Simulation summary

Task: estimate the DFT-r2SCAN result for tin-119 Mössbauer spectra of Hf-Zn-Sn compound Hf₂Zn₂Sn (No. 65).
Answer: Sn Mössbauer isomer shift with respect to CaSnO₃ or SnO₂ 1.56 mm/s, quadrupolar splitting for Sn 1.11 mm/s, V_zz(Sn) 11.7 ×10²¹ V/m² and Sn quadrupolar asymmetry parameter η_Q 0.98

Q: What does DFT-r2SCAN give for Ca₂La₂In₂N (calcium lanthanum indium nitride) (No. 141)?
A: The V_zz(Ca) is -3.39 ×10²¹ V/m², the Ca quadrupolar asymmetry parameter η_Q is 0.30, the Ca quadrupolar coupling magnitude is 3.35 MHz, the highest pure quadrupole resonance frequency of calcium is 0.710 MHz, the V_zz(La) is -27.5 ×10²¹ V/m² and the La quadrupolar asymmetry parameter η_Q is 0.05.

Q: What does r²SCAN+rVV10 give for Cl₂CrF₄ (No. 12)?
A: The unscreened plasma energy of the conduction electrons is 2.10 eV, the minimum principal-axis bare plasma energy ħω_p,min is 0.11 eV, the energy of the lowest plasmon mode is 2.15 eV, the width of the transparent region above the plasmon frequency is 2.69 eV, the opaque-surface solar absorptance α_sol is 72 % and the light transmittance τ_v of a 10 nm layer is 96 %.

Task: estimate the r²SCAN+rVV10 result for Br₆Ge₂Sn (No. 164).
Answer: mean Bader basin volume V_Bader of Sn 22.5 Å³, mean Bader basin volume V_Bader of Ge 17.9 Å³ and mean Bader basin volume V_Bader of Br 36.0 Å³